First-principles data

Formula  Space group  Theory  Remark  Energy of mixing from NiFe and CoFe in the P4/mmm structure [meV/atom]
CoNi2Fe3  C2/m  LDA  doubtful: it includes the strain energy of another functional's geometry  12.68